Calculated properties

According to r2SCAN meta-GGA, Sc3Hf2ZrFeTe2 (space group Amm2) (remark: doubtful: it includes the strain energy of another functional's geometry) has an energy of mixing from Sc3Zr3FeTe2 and Sc3Hf3FeTe2 in the Amm2 structure of -33.31 meV/atom.